According to DFT-r2SCAN, Ti5ScN4 (space group C2/m) has a bare Drude plasma energy of 3.05 eV, a minimum Drude plasma frequency over polarization directions of 2.22 eV, a position of the lowest plasmon resonance of 14.27 eV, a plasmonic quality factor −ε1/ε2 at 633 nm of 0.08, a percentage of solar radiation absorbed by an opaque slab of 46 % and a luminous transmittance T_lum for a 10 nm thin film of 29 %. At the DFT-r2SCAN level, Pt3Sr (space group R-3m) shows an average Sr Bader charge of 1.41 e and an average Pt Bader charge of -0.47 e. According to DFT-r2SCAN, ZrScMn2S6 (space group R3) has a PDOS(EF) of manganese 3d orbitals per eV per atom of Mn of 0.32, a PDOS(EF) of scandium 3d orbitals per eV per atom of Sc of 0.091, a PDOS(EF) of zirconium 4d orbitals per eV per atom of Zr of 0.15 and a PDOS(EF) of sulfur 3p orbitals per eV per atom of S of 0.21. At the DFT-r2SCAN level, InCa4GeN2 (space group Amm2) shows a number of electrons in occupied 4p states per Ge atom of 3.2, a centre of gravity of the occupied Ge 4p states with respect to the Fermi energy of -1.93 eV, a number of electrons in occupied 2p states per N atom of 4.8 and a centre of gravity of the occupied N 2p states with respect to the Fermi energy of -1.28 eV. According to r²SCAN+rVV10, Nb3AtBr7 (space group P3m1) has a ΔEf of -1.01 eV atom⁻¹. According to DFT-r2SCAN, Ti10ZnSb5 (space group I422) has an average volume per atom of 18.0 A^3/atom. At the DFT-r2SCAN level, HgLa2C2 (space group C2/c) shows a ratio of absorption cross-section to particle volume for a small sphere suspended in water at wavelengths of 400 to 700 nm of 35 μm²/μm³ and a ratio of absorption cross-section to particle volume for a small sphere suspended in water at wavelengths of 700 to 1350 nm of 6.6 μm²/μm³. According to DFT-r2SCAN, Zr3Pt (space group Cmcm) has a ΔEf of -0.61 eV atom⁻¹. According to r²SCAN+rVV10 shifted to the HSE06 gap, In2Te3 (space group Imm2) has a calculated blueshift of the absorption onset from the bandgap of 0.39 eV, an absorption threshold for vertical transitions at α = 10 μm⁻¹ of 2.16 eV, an absorption coefficient at 589 nm from direct transitions of 8.2 per μm and an ideal solar cell efficiency for a 0.5 μm thick absorber with direct absorption only of 23.1 %. At the r²SCAN+U level, Sr2CuWO6 (space group I4/mmm) shows a principal EFG component Vzz at the Sr site of 0.81 ×10²¹ V/m², a ηQ(Sr) of 0.00, an unsigned quadrupole coupling constant (QCC) of Sr of 5.96 MHz, a position of the highest-frequency peak in the strontium NQR spectrum of 0.993 MHz, a principal EFG component Vzz at the Cu site of -21.8 ×10²¹ V/m² and a ηQ(Cu) of 0.00. According to DFT-r2SCAN, Sr5Al (space group C2/m) has an average volume per atom of 47.6 A^3/atom. According to r²SCAN+rVV10 shifted to the HSE06 gap, C10H28Cl2N2O2S2 (space group P-1) has a zero-frequency electronic refractive index of 1.63, an ion-clamped dielectric constant of 2.67, a n(589 nm) of 1.65, a birefringence in the long-wavelength limit of 0.066, a birefringence Δn at 589 nm of 0.069 and an Abbe number Vd of 55.